Calculated properties

Calculations on orthorhombic Sc3Ir2Ga9 (Immm, orthorhombic) with r²SCAN yield a dNN(Ga–Ga) of 2.47 Å, an Ir–Ga nearest-neighbor distance of 2.58 Å, a Sc–Ir nearest-neighbor distance of 2.90 Å and a Sc–Ga nearest-neighbor distance of 2.96 Å.
Calculations on C20H8O6 (I41md) with r2SCAN+rVV10 yield a C–H nearest-neighbor distance of 1.08 Å, a C–O nearest-neighbor distance of 1.22 Å and a dNN(C–C) of 1.34 Å.
Calculations on NiInZrSe3 (P21/m) with r²SCAN yield a Ni–Se nearest-neighbor distance of 2.37 Å, a Zr–Se nearest-neighbor distance of 2.64 Å and an In–Se nearest-neighbor distance of 3.13 Å.
With r²SCAN, we obtain for cubic HfZrRhPd (F-43m, cubic) a Hf–Pd nearest-neighbor distance of 2.85 Å, a Hf–Rh nearest-neighbor distance of 2.85 Å and a Zr–Rh nearest-neighbor distance of 2.85 Å.
With r²SCAN, we obtain for cubic Na6Au7Cd16 (Fm-3m, cubic) an Au–Cd nearest-neighbor distance of 2.79 Å and a Na–Cd nearest-neighbor distance of 3.22 Å.
With r²SCAN, we obtain for monoclinic Na4ZnO3 (Cc, monoclinic) a Zn–O nearest-neighbor distance of 1.87 Å and a Na–O nearest-neighbor distance of 2.20 Å.
With r²SCAN, we obtain for orthorhombic TiW (Pmmn, orthorhombic) a Ti–W nearest-neighbor distance of 2.63 Å and a dNN(W–W) of 2.65 Å.
With r²SCAN, we obtain for orthorhombic Au3In2Sn (Immm, orthorhombic) an Au–In nearest-neighbor distance of 2.84 Å and an Au–Sn nearest-neighbor distance of 2.84 Å.
With r²SCAN, we obtain for tetragonal Ca2Ag (I4/mcm, tetragonal) a Ca–Ag nearest-neighbor distance of 3.22 Å.
With r²SCAN, we obtain for hexagonal SrLaPt8B2 (P6/mmm, hexagonal) a Pt–B nearest-neighbor distance of 2.20 Å, a dNN(Pt–Pt) of 2.77 Å, a La–Pt nearest-neighbor distance of 3.15 Å and a Sr–Pt nearest-neighbor distance of 3.19 Å.
With r²SCAN, we obtain for MnCoAl5 (P4/mmm) a Co–Al nearest-neighbor distance of 2.40 Å, a dNN(Al–Al) of 2.62 Å and a Mn–Al nearest-neighbor distance of 2.75 Å.
With r2SCAN+U, we obtain for triclinic Cr2Ti7O17 (P-1, triclinic) a Ti–O nearest-neighbor distance of 1.87 Å and a Cr–O nearest-neighbor distance of 1.93 Å.
With r2SCAN+U, we obtain for tetragonal Na2UTaO6 (P4mm, tetragonal) a Ta–O nearest-neighbor distance of 1.83 Å, a U–O nearest-neighbor distance of 2.10 Å and a Na–O nearest-neighbor distance of 2.56 Å.
Calculations on tetragonal HfPd4Au4 (I4/mmm, tetragonal) with r²SCAN yield a Hf–Pd nearest-neighbor distance of 2.78 Å and a Pd–Au nearest-neighbor distance of 2.82 Å.
Calculations on Sr2ZnZrS5 (Cmc21) with r²SCAN yield a Zn–S nearest-neighbor distance of 2.25 Å, a Zr–S nearest-neighbor distance of 2.49 Å and a Sr–S nearest-neighbor distance of 2.93 Å.
Calculations on tetragonal Sr2Ca2Zn (I4/mmm, tetragonal) with r²SCAN yield a Sr–Zn nearest-neighbor distance of 3.36 Å and a dNN(Ca–Ca) of 3.95 Å.
Calculations on triclinic C10H6N4O5Zn (P-1, triclinic) with r2SCAN+rVV10 yield a Zn–O nearest-neighbor distance of 1.92 Å.
With r²SCAN, we obtain for Mg3Zr12Zn (P4/mmm) a Zr–Zn nearest-neighbor distance of 3.07 Å, a dNN(Zr–Zr) of 3.07 Å and a Mg–Zr nearest-neighbor distance of 3.14 Å.
Calculations on monoclinic ZrPtZn11 (C2/m, monoclinic) with r²SCAN yield a dNN(Zn–Zn) of 2.52 Å, a Pt–Zn nearest-neighbor distance of 2.54 Å and a Zr–Zn nearest-neighbor distance of 3.05 Å.
With r2SCAN+rVV10, we obtain for monoclinic Tl3Pu2SbSe6 (C2/m, monoclinic) a Sb–Se nearest-neighbor distance of 2.88 Å, a Pu–Se nearest-neighbor distance of 2.92 Å and a Tl–Se nearest-neighbor distance of 3.28 Å.
Calculations on Ba4Fe3S6F4 (Pnma) with r²SCAN yield a Fe–S nearest-neighbor distance of 2.22 Å and a Ba–F nearest-neighbor distance of 2.63 Å.
With r²SCAN, we obtain for Mn4FeAl5 (P4/mmm) a Fe–Al nearest-neighbor distance of 2.62 Å and a Mn–Al nearest-neighbor distance of 2.65 Å.
Calculations on ScPdGa3 (Pm-3m) with r²SCAN yield a Pd–Ga nearest-neighbor distance of 2.63 Å, a dNN(Ga–Ga) of 2.76 Å and a Sc–Ga nearest-neighbor distance of 2.85 Å.
Calculations on tetragonal Y5CoAg4 (P4/mmm, tetragonal) with r²SCAN yield an Y–Co nearest-neighbor distance of 3.00 Å and an Y–Ag nearest-neighbor distance of 3.12 Å.